Computed values

When LiPdH (P4/mmm) is calculated with DFT (r2SCAN), the smallest principal value of the phonon-limited resistivity tensor at 300 K is 2.76 μΩ cm, the ratio of the resistivity along the least conductive direction to that along the most conductive is 1.71, the phonon-limited resistivity at 77 K from the Ziman formula (r2SCAN) is 0.37 μΩ cm, the r2SCAN relative temperature coefficient of the electron-phonon resistivity, d(ln ρ)/dT, at 300 K is 0.537 % per K, the τ_Drude (300 K, r2SCAN) is 28.1 fs and the unscreened plasma frequency ωp from the r²SCAN functional is 6.76 eV.
When Sc2RhPd (Fm-3m, No. 225) is calculated with DFT (PBEsol), the smallest principal value of the phonon-limited resistivity tensor at 300 K is 7.72 μΩ cm, the ratio of the resistivity along the least conductive direction to that along the most conductive is 1.00, the resistivity due to phonon scattering at 77 K, calculated with Ziman's formula is 1.37 μΩ cm, the phonon-limited (1/ρ)(dρ/dT) at T = 300 K is 0.36 % per K, the Drude transport lifetime τtr at T = 300 K is 19.1 fs and the Drude plasma frequency ωp from PBEsol is 5.76 eV.
We ran DFT (PBEsol) on ζ-Ta4C3 and found that its smallest principal value of the phonon-limited resistivity tensor at 300 K is 18.37 μΩ cm, its ratio of the resistivity along the least conductive direction to that along the most conductive is 1.84, its resistivity due to phonon scattering at 77 K, calculated with Ziman's formula is 2.66 μΩ cm, its phonon-limited (1/ρ)(dρ/dT) at T = 300 K is 0.42 % per K, its Drude transport lifetime τtr at T = 300 K is 15.7 fs and its Drude plasma frequency ωp from PBEsol is 3.79 eV.
We ran DFT (PBEsol) on WSi (P213, No. 198) and found that its smallest principal value of the phonon-limited resistivity tensor at 300 K is 65.30 μΩ cm, its ratio of the resistivity along the least conductive direction to that along the most conductive is 1.00, its resistivity due to phonon scattering at 77 K, calculated with Ziman's formula is 11.87 μΩ cm, its phonon-limited (1/ρ)(dρ/dT) at T = 300 K is 0.36 % per K, its Drude transport lifetime τtr at T = 300 K is 4.7 fs and its Drude plasma frequency ωp from PBEsol is 4.00 eV.
We ran DFT (r2SCAN) on SrMg4Si (Cmcm, No. 63) and found that its smallest principal value of the phonon-limited resistivity tensor at 300 K is 10.17 μΩ cm, its ratio of the resistivity along the least conductive direction to that along the most conductive is 20.50, its phonon-limited resistivity at 77 K from the Ziman formula (r2SCAN) is 2.38 μΩ cm, its r2SCAN relative temperature coefficient of the electron-phonon resistivity, d(ln ρ)/dT, at 300 K is 0.372 % per K, its τ_Drude (300 K, r2SCAN) is 19.7 fs and its unscreened plasma frequency ωp from the r²SCAN functional is 3.75 eV.
We ran DFT (PBEsol) on Zr2CTe (P63/mmc, No. 194) and found that its smallest principal value of the phonon-limited resistivity tensor at 300 K is 13.51 μΩ cm, its ratio of the resistivity along the least conductive direction to that along the most conductive is 1.36, its resistivity due to phonon scattering at 77 K, calculated with Ziman's formula is 1.47 μΩ cm, its phonon-limited (1/ρ)(dρ/dT) at T = 300 K is 0.43 % per K, its Drude transport lifetime τtr at T = 300 K is 28.9 fs and its Drude plasma frequency ωp from PBEsol is 3.38 eV.
When Li3PtH3 (P4/mmm, No. 123) is calculated with DFT (r2SCAN), the smallest principal value of the phonon-limited resistivity tensor at 300 K is 5.83 μΩ cm, the ratio of the resistivity along the least conductive direction to that along the most conductive is 78.35, the phonon-limited resistivity at 77 K from the Ziman formula (r2SCAN) is 1.11 μΩ cm, the r2SCAN relative temperature coefficient of the electron-phonon resistivity, d(ln ρ)/dT, at 300 K is 0.49 % per K, the τ_Drude (300 K, r2SCAN) is 44.5 fs and the unscreened plasma frequency ωp from the r²SCAN functional is 3.56 eV.
In the lab, TiN (Fm-3m) shows a plasma energy of 7 eV. When osbornite (TiN) is calculated with DFT (PBEsol), the smallest principal value of the phonon-limited resistivity tensor at 300 K is 13.86 μΩ cm, the ratio of the resistivity along the least conductive direction to that along the most conductive is 1.00, the resistivity due to phonon scattering at 77 K, calculated with Ziman's formula is 0.85 μΩ cm, the phonon-limited (1/ρ)(dρ/dT) at T = 300 K is 0.446 % per K, the Drude transport lifetime τtr at T = 300 K is 5.6 fs and the Drude plasma frequency ωp from PBEsol is 7.92 eV.
We ran DFT (PBEsol) on Ca2YbIn2H2 (I4/mmm, No. 139) and found that its smallest principal value of the phonon-limited resistivity tensor at 300 K is 21.61 μΩ cm, its ratio of the resistivity along the least conductive direction to that along the most conductive is 4.44, its resistivity due to phonon scattering at 77 K, calculated with Ziman's formula is 6.62 μΩ cm and its phonon-limited (1/ρ)(dρ/dT) at T = 300 K is 0.34 % per K.
We ran DFT (PBEsol) on thiospinel CuCo2S4 and found that its smallest principal value of the phonon-limited resistivity tensor at 300 K is 145.00 μΩ cm, its ratio of the resistivity along the least conductive direction to that along the most conductive is 1.00, its resistivity due to phonon scattering at 77 K, calculated with Ziman's formula is 18.03 μΩ cm, its phonon-limited (1/ρ)(dρ/dT) at T = 300 K is 0.39 % per K, its Drude transport lifetime τtr at T = 300 K is 5.9 fs and its Drude plasma frequency ωp from PBEsol is 2.39 eV.
We ran DFT (r2SCAN) on h-ZrRuAs and found that its smallest principal value of the phonon-limited resistivity tensor at 300 K is 106.53 μΩ cm.
When ScCu2Si2 (I4/mmm, No. 139) is calculated with DFT (PBEsol), the smallest principal value of the phonon-limited resistivity tensor at 300 K is 9.44 μΩ cm, the ratio of the resistivity along the least conductive direction to that along the most conductive is 1.12, the resistivity due to phonon scattering at 77 K, calculated with Ziman's formula is 1.11 μΩ cm, the phonon-limited (1/ρ)(dρ/dT) at T = 300 K is 0.393 % per K, the Drude transport lifetime τtr at T = 300 K is 25.1 fs and the Drude plasma frequency ωp from PBEsol is 4.46 eV.